Pd6Ga6Al2Cd (space group R-3); DFT-PBEsol; formation energy -0.57 eV per atom
Co3 Ge1 Sc1 U1 (space group No. 186); DFT-HSE06; formation energy -0.09 eV per atom